compound  space group  case  functional  remark  result
W3MoS2Se6  #187  Mo_i^{0}, 36-atom supercell  DFT-LDA  doubtful  net spin moment of the cell 0.269 μB; largest spin moment on one atom 0.068 μB
FeCo2F6  P-31m  Cu substituting for Co, 1 in 6  OFR2  -  net spin moment of the cell 1.079 μB; largest spin moment on one atom 3.790 μB
MgMnPd14  P4/mmm  neutral Pd vacancy (site 5 of 5), 32-atom cell  r2SCAN+rVV10  doubtful  net spin moment of the cell 13.93 μB
B6P5As  #8  V_P^{0} (site 4 of 5), 24-atom supercell  DFT (r2SCAN)  -  net spin moment of the cell 0.998 μB
YCuW2O8  #13  Ti_Y, 1 out of 4  PBEsol+U  -  net spin moment of the cell 1.001 μB; largest spin moment on one atom 0.879 μB
Ca2RuAg3O6  #12  Zn_Ag (3-fold site), 1 out of 9  GAM  not the ground state  net spin moment of the cell 8 μB; largest spin moment on one atom 1.980 μB
MgZn5O6  #6  V_Zn^{0} (site 2 of 5), 24-atom supercell  mBJ  -  net spin moment of the cell 2 μB; largest spin moment on one atom 0.580 μB
Mg3HgSe4  #31  Bi_Hg, 1 out of 4  PBEsol+U  -  net spin moment of the cell 0.927 μB; largest spin moment on one atom 0.274 μB
TaNbO5  #5  N_O (site 2 of 6), 5% N-doped  TASK  -  net spin moment of the cell 0.991 μB; largest spin moment on one atom 0.622 μB
MoSSe  -  P substituting for S in a sheet, 1 in 12  DFT (PBEsol)  -  net spin moment of the cell 1 μB; largest spin moment on one atom 0.246 μB
SnSi6  #12  V_Sn^{0}, 42-atom supercell  DFT (r2SCAN)  -  net spin moment of the cell 2 μB; largest spin moment on one atom 0.291 μB
Ga4Al4P5As3  #25  P_Ga^{0} (site 2 of 4), 32-atom supercell  DFT-LDA  doubtful  net spin moment of the cell 0.012 μB
hexagonal cadmium(II) selenide  -  Ti_Cd, 25% Ti-doped  r2SCAN+SOC  -  net spin moment of the cell 1.978 μB; largest spin moment on one atom 1.604 μB; largest orbital moment on one atom, in size 0.027 μB
MgTa2N4  #63  V_Ta^{0}, 42-atom supercell  r2SCAN+D3(BJ)  doubtful: the moment doesn't fit the electron count, so bands are partly filled on this k-mesh  net spin moment of the cell 4.222 μB; largest spin moment on one atom 1.287 μB
Cu2SiS3  #36  Co_Si, 16.7% Co-doped  r2SCAN+rVV10  doubtful: the moment doesn't fit the electron count, so bands are partly filled on this k-mesh  net spin moment of the cell 2.406 μB; largest spin moment on one atom 2.079 μB
CoTeBr  #12  Co_Te^{0}, 36-atom supercell  vdW-DF  -  net spin moment of the cell 4.98 μB; largest spin moment on one atom 2.213 μB
HgO  P3221  Fe substituting for Hg, 1 in 12  rVV10  doubtful: the moment doesn't fit the electron count, so bands are partly filled on this k-mesh  net spin moment of the cell 4.764 μB; largest spin moment on one atom 3.553 μB
orthorhombic perovskite calcium zirconium trioxide  -  Cd_Zr, 1 out of 8  SOGGA11  doubtful: the moment doesn't fit the electron count, so bands are partly filled on this k-mesh  net spin moment of the cell 1.772 μB; largest spin moment on one atom 0.214 μB
Sn3ZnO4  #38  Ga_Zn (site 1 of 2), 1 out of 4  DFT-LDA  -  net spin moment of the cell 0.926 μB; largest spin moment on one atom 0.399 μB
Ag2CoAlF7  #74  O_F (next to 2 Co), 1 out of 28  DFT (r2SCAN)  doubtful: the cell isn't fully relaxed  net spin moment of the cell 13 μB; largest spin moment on one atom 2.832 μB
KLaO2  #194  Sr_K, 1 out of 8  hybrid DFT (HSE06)  doubtful  net spin moment of the cell 0.000 μB; largest spin moment on one atom 0.000 μB
NaCr5Se8  #12  Se_i^{0}, 28-atom supercell  r2SCAN+rVV10  -  net spin moment of the cell 30 μB; largest spin moment on one atom 3.234 μB
K2H2VOF5  #15  Mn_V, 1 out of 4  DFT (PBEsol)  -  net spin moment of the cell 10 μB; largest spin moment on one atom 3.767 μB
α-strontium metasilicate  -  In_Si (site 1 of 2), 1 out of 6  DFT (r2SCAN)  -  net spin moment of the cell 1 μB; largest spin moment on one atom 0.210 μB